compound & space group & theory & polycrystalline P-wave velocity VP [km/s] & shear-wave speed in the polycrystal [km/s] & elastic Debye temperature [K] \\
\hline
marcasite-type FeP2 & Pnnm & r2SCAN, from the elastic constants & 8.94 & 5.72 & 798 \\
La3CuSnSe7 & P63 & r2SCAN, from the elastic constants & 3.74 & 2.03 & 224 \\
Bi2SeS2 & Pnma & rev-vdW-DF2, from the elastic constants & 2.73 & 1.56 & 168 \\